DFT results

Formula  Space group  Functional  Formation enthalpy [eV/atom]  observed
CaCdS2  R-3m, rhombohedral  r²SCAN+rVV10  -1.6  -
N4Pa3Sn  P4/mmm, tetragonal  r²SCAN  -1.7  -
La4NiOs7  R-3m, rhombohedral  r²SCAN  -0.1  -
Fe2H12Li2LuY  P-4m2, tetragonal  r²SCAN  -0.5  -
AsHgP  R3m, rhombohedral  r²SCAN+rVV10  0.1  -
HfPtRuSb2Zr  Pmm2, orthorhombic  r²SCAN  -1.0  -
CsRb3CaP  P4/nmm  r²SCAN  -0.5  -
PrCu2Al3  P6/mmm  PBEsol  -0.4  -
Ca2CrO6Ru  P21/c, monoclinic  r²SCAN+U  -2.5  -
Ga2NbRu4Ti  P4/mmm, tetragonal  PBEsol  -0.6  -
BeReTaW  F-43m, cubic  r²SCAN  0.3  -
LaAg4Cd7  I-4  r²SCAN  -0.2  -
Ca2NNa2  P-3m1, trigonal  r²SCAN+rVV10  -0.5  -
Bi4STe5  R-3m, rhombohedral  r²SCAN+rVV10  -0.3  -
h-BN-type MgO  -  HSE06  -2.8  MgO (rock salt, Fm-3m): formation enthalpy -143.9 kcal/mol
CaCo2O4  Fd-3m, cubic  r²SCAN  -1.8  -